First-principles data

When pyridine adsorbed on GaN(0001), with three F for every four top Ga atoms (molecular adsorption, coverage 0.95 nm⁻²) is calculated with r2SCAN+rVV10 (remark: the slab has an unscreened polarization field; a bond of the surface opens), the shortest bond from adsorbate N to surface Ga is 2.00 angstrom, the maximum change in C–N bond length upon adsorption is 0.014 angstrom and the largest C-C bond length change, adsorbed minus free molecule is -0.013 angstrom.